Computed values

r2SCAN+rVV10 predicts that benzaldehyde adsorbed on W(110), with half a layer of O in threefold hollows (2×1) (associative (non-dissociative) adsorption at 0.88 nm⁻²) has a shortest bond from adsorbate C to surface W of 2.25 Å, a shortest bond from adsorbate O to surface W of 2.07 Å, a largest change in C-O bond length on adsorption of 0.232 Å, a largest change in C-H bond length on adsorption of -0.017 Å and a largest change in C-C bond length on adsorption of 0.014 Å.